bare Mo(110), H2 adsorbed on a full inhibitor layer of chlorotrimethylsilane (bound by SiMe3Cl → SiC3H9* + Cl*; 2.0 per nm²), 1.54 nm² cell; r2SCAN+rVV10; shortest distance from the molecule's H to the surface's Mo 3.08 angstrom; Bader net charge of the adsorbate -0.03 e